First-principles data

NiAl(100) slab with one H atom substituted at the Ni site 1.4 Å below its Al-terminated surface, H sits at the side of the vacancy, whose formation is included by r²SCAN+rVV10 on rescaled rev-vdW-DF2 geometries (remark: the same calculation in rev-vdW-DF2 missed its lab check on pure metals; metastable, as the impurity lies lower away from the site; reference state: run without spin, though it may be magnetic) => energy change on moving the impurity to this site from an equivalent site 4.3 Å below the surface -0.23 eV